Calculated properties

the study of adsorption in HSE06 (starting from r²SCAN's structures) run on Al₂Cd₂O₅ (112̄0) [#160] (remark: at this coverage) finished: HSE06 adsorption energy of H = -0.86 eV
the study of adsorption in HSE06 (starting from r²SCAN+rVV10's structures) run on CuBiTe (100) [#12] finished: HSE06 adsorption energy of H = 0.59 eV, HSE06 adsorption energy of Cl = -0.32 eV, hydrogen adsorption energy minus chlorine adsorption energy with the HSE06 hybrid functional = 0.91 eV
the study of adsorption in HSE06 (starting from r²SCAN's structures) run on Hf₂CN (011̄8) [#166] finished: HSE06 adsorption energy of H = -0.32 eV
the study of adsorption in HSE06 (starting from r²SCAN's structures) run on Ag2C3Se3 [P-1], (110) surface (remark: at this coverage) finished: HSE06 adsorption energy of H = -0.11 eV
the study of adsorption in HSE06 (starting from r²SCAN+rVV10's structures) run on Rb2Pb2Se3 [P21/c], (001) surface, slab: large finished: HSE06 adsorption energy of H = 0.85 eV
the study of adsorption in HSE06 (starting from r²SCAN's structures) run on Sc4ZrNi2Bi [I4/mcm], (001) surface finished: HSE06 adsorption energy of H = -1.004 eV, energy of adsorption of CO from the Heyd–Scuseria–Ernzerhof (HSE06) functional = -3.72 eV, HSE06 adsorption energy of H relative to that of CO = 2.72 eV
the study of adsorption in HSE06 (starting from r²SCAN's structures) run on CdBaO₂ (011) [#62] finished: HSE06 adsorption energy of H = -0.48 eV
the study of adsorption in HSE06 (starting from r²SCAN's structures) run on CuGePS (112̄0) [#160] finished: HSE06 adsorption energy of H = -0.19 eV